Simulation summary

D03 Mn3Si(331) by r2SCAN meta-GGA (remark: perhaps lowered by a distortion) → surface energy 1.78 J/m^2
Fe5Co3 (space group Im-3m), (310) surface by r2SCAN meta-GGA → surface energy 2.91 J/m^2
Ba2LaFe3O9(100) (space group P4/mmm, no. 123) by r2SCAN meta-GGA → surface energy 1.19 J/m^2
Ca2BiMnO6(111) (space group P-1, no. 2) by r2SCAN meta-GGA → surface energy 0.68 J/m^2
stishovite (SiO2) (space group P4_2/mnm, no. 136), (110) surface plane by r2SCAN meta-GGA → surface energy 1.43 J/m^2 [measured: SiO2 (amorphous): mean surface energy = 0.26 J/m² (siloxane (Si-O-Si) surface)]
Nb3Cr3C (space group Fd-3m), (331) surface, no spin by r2SCAN meta-GGA → surface energy 3.09 J/m^2
BiCrTeO6(11-24) (space group P-31c, no. 163) by r2SCAN meta-GGA → surface energy 1.06 J/m^2
MgNi4As2(110) (space group P4_2/mnm, no. 136), ISPIN = 1 by r2SCAN meta-GGA → surface energy 1.27 J/m^2
Ba2Mg(CO3)3(0001) (space group P31c, no. 159) by r2SCAN meta-GGA → surface energy 0.62 J/m^2
Zr5Sn4(30-34) (space group P6_3/mcm, no. 193) by r2SCAN meta-GGA → surface energy 1.45 J/m^2
Sr2HfS4(101) (space group Pbam, no. 55) by r²SCAN+rVV10 → surface energy 0.74 J/m^2
Fe13Rh3(001) (space group P4/mmm, no. 123) by r2SCAN meta-GGA → surface energy 2.57 J/m^2
chalcopyrite ZnGeSb2 (space group I-42d), (001) surface by r²SCAN+rVV10 (remark: may be polar) → surface energy 0.77 J/m^2
B10F12(211) (space group I4_1/a, no. 88) by r²SCAN+rVV10 → surface energy 0.15 J/m^2
ScHf4NbSi4(11-1) (space group Pm, no. 6) by r2SCAN meta-GGA → surface energy 2.17 J/m^2
GdHfF7(001) (space group P2_1, no. 4) by r²SCAN+rVV10 → surface energy 0.39 J/m^2
Ti2TaSi2(211) (space group P4/mbm, no. 127) by r2SCAN meta-GGA → surface energy 2.33 J/m^2
Mn2Pd5Sn(041) (space group Pbam, no. 55) by r2SCAN meta-GGA → surface energy 1.35 J/m^2
Fe5B3(211) (space group I4/mcm, no. 140) by r2SCAN meta-GGA → surface energy 2.87 J/m^2
NbNi4As2(101) (space group P4_2/mnm, no. 136), ISPIN = 1 by r2SCAN meta-GGA → surface energy 1.51 J/m^2
Mn5SiB2(110) (space group I4/mcm, no. 140) by r2SCAN meta-GGA → surface energy 2.42 J/m^2
Sr2In7(20-21) (space group P-3m1, no. 164) by r2SCAN meta-GGA → surface energy 0.50 J/m^2
BaYTl2 (space group P4/mmm), (103) surface by r2SCAN meta-GGA → surface energy 0.66 J/m^2
C16H12N2ClF(1-10) (space group P-1, no. 2) by r²SCAN+rVV10 → surface energy 0.18 J/m^2